Q: What does r2SCAN give for Y2WN4 [Pnma]?
A: The ΔEf is -1.50 eV per atom.

Q: What does r2SCAN+rVV10 give for Sn4As2Se [P-3m1]?
A: The ΔEf is -0.15 eV per atom.